First-principles data

hexagonal PbSnSb2 (P-6m2, hexagonal), (11-20)-oriented surface, 10.3 Å slab / DFT (PBE) / electron work function: 4.4 eV
trigonal GeSSe (P3m1, trigonal), nanosheet, 1 ML / DFT-LDA (remark: doubtful) / electron work function: 5.7 eV